zinc-blende GaP in F-43m, Si on Ga's site next to a vacancy of Ga, charge 0, spin 1, about Cs symmetry, nucleus: P with 4 Ga at 2.36 to 2.39 Å, 3.85 Å from the atom with the most spin, mean of 2 alike by HSE (remark: the isotropic part lacks core polarization) -> principal ³¹P hyperfine value (smallest in size) 12.3 MHz, principal ³¹P hyperfine value (middle in size) 12.8 MHz, principal ³¹P hyperfine value (largest in size) 36.3 MHz
zinc-blende Si₀.₅Ge₀.₅ in F4̄3m, #216, phosphorus–phosphorus complex (P_Si–P_Ge), an ordered alloy, charge +1, spin 1/2, about C3v symmetry, nucleus: P with 3 Ge at 2.38 Å and 1 P at 2.68 Å, part of the defect and with the most spin by HSE (remark: the isotropic part lacks core polarization) -> principal ³¹P hyperfine value (smallest in size) 1041 MHz, principal ³¹P hyperfine value (middle in size) 1041 MHz, principal ³¹P hyperfine value (largest in size) 1323 MHz
4H-SiC in P63mc, Mg on Si's site next to P on Si's site, 4H polytype, charge 0, spin 1/2, on the quasi-cubic site of Si and the quasi-cubic site of Si, about C1 symmetry, nucleus: P with 4 C at 1.74 to 1.84 Å, part of the defect, 3.79 Å from the atom with the most spin by HSE (remark: the isotropic part lacks core polarization) -> principal ³¹P hyperfine value (smallest in size) -4.30 MHz, principal ³¹P hyperfine value (middle in size) -5.73 MHz, principal ³¹P hyperfine value (largest in size) -5.81 MHz